DFT results

| formula | space group | functional | remark | top optical phonon [cm-1] |
|---|---|---|---|---|
| Ba2SbTaO6 | P4/mmm | PET-OMat-S (machine-learned potential) | without LO-TO splitting | 629 |
| hexagonal NiTe | - | PET-OMat-S (machine-learned potential) | without LO-TO splitting | 192 |